Boltzmann equation in r2SCAN run on orthorhombic BaMgCdSb2 (No. 62), temperature: 300 finished: mean lattice thermal conductivity at 300 K by the Boltzmann equation in r2SCAN = 0.85 W/(m K), lattice thermal conductivity in its worst direction at 300 K by the Boltzmann equation in r2SCAN = 0.59 W/(m K), ratio of the best direction's lattice thermal conductivity to the worst's at 300 K by the Boltzmann equation in r2SCAN = 2.12, mean width of the phonons, as a share of their frequency, at 300 K by the Boltzmann equation in r2SCAN = 2.55 %, share of the lattice thermal conductivity that is tunnelling between modes at 300 K by the Boltzmann equation in r2SCAN = 13.28 %